Simulation summary

formula & functional & remark & result \\
\hline
amorphous H11Si89 (2.263 g/cc) & r2SCAN+rVV10 & a learned potential made the glass; this method failed its lab check; its conductivities tend to be low & Allen–Feldman thermal conductivity κAF at T = 600 K 0.756 W/(m·K) \\
amorphous HfO2–La2O3 (67.5 mol% HfO2, 32.5 mol% La2O3) & r2SCAN with HSE06's shift & a learned potential made the glass & theoretical E_Tauc 5.445 eV; index of refraction at 633 nm 2.067 \\